Compound & Case & Theory & Remark & ⁶⁷Zn C_Q [MHz] \\
\hline
melt-quenched amorphous InGaZnO4 (quench rate 3 K/ps) & Zn atom (bonded to 4 O; 3.11 Å from the defect) at an O vacancy holding two H (charge +2; as one H on metal and a hydroxyl; the missing O was bonded to 2 In, 1 Ga and 1 Zn; nearest metals Ga at 1.9 Å, Zn at 2.1 Å, In at 2.3 Å, In at 2.5 Å and Zn at 3.3 Å) & LAK on r²SCAN geometries & such values missed their lab check; a learned potential made the glass & 21.5 \\